Simulation summary

| Crystal | Symmetry | Functional | E_form [eV per atom] | experiment |
|---|---|---|---|---|
| LiCuBeSe2 | P-4m2 | DFT-r2SCAN | -0.72 | - |
| monoclinic magnesium tungsten oxide | - | r2SCAN+rVV10 | -2.70 | formation enthalpy = -1533.9 kJ/mol (monoclinic, 298 K) |
| BaSiF6 | R-3m | r2SCAN+rVV10 | -3.89 | formation enthalpy = -2894 kJ/mol (298 K) |
| ScZrInN | P-6m2 | DFT-r2SCAN | -1.31 | - |
| XeO2F2 | Cmcm | r2SCAN+rVV10 | 0.07 | - |
| LiGaTeCl2 | Pmn21 | r2SCAN+rVV10 | -1.32 | - |
| barium hexafluorogermanate | R-3m | DFT-r2SCAN | -3.37 | - |
| butter of antimony | P63/mmc | r2SCAN+rVV10 | -0.91 | SbCl3 (Pnma): formation enthalpy = -91.3 kcal/mol (298 K) |